First-principles data

When unstrained ZnS (4H, P63mc) is measured, the band gap is 3.85 eV. At the PBEsol level, 4H-zinc sulfide (P63mc) (uniaxial strain ε = -2% along [1-100]) shows a calculated direct gap E_g,dir of 2.071 eV.
According to HSE06, trigonal WInO4 (P-3m1) ((10-10) in-plane biaxial strain of -3%, no out-of-plane cell relaxation) has a calculated direct gap E_g,dir of 4.663 eV, an E_strain of 9.346 meV/atom and an average of the two in-plane principal stresses (tension taken as positive) of -2.468 GPa.
According to r2SCAN0, monoclinic Mg3Sn4GeO8 (Pm) (pressure: 3 GPa) has a calculated direct gap E_g,dir of 2.012 eV.
At the HSE06 level, tetragonal Ca2Ag2STeF2 (P4mm) shows a calculated direct gap E_g,dir of 1.806 eV.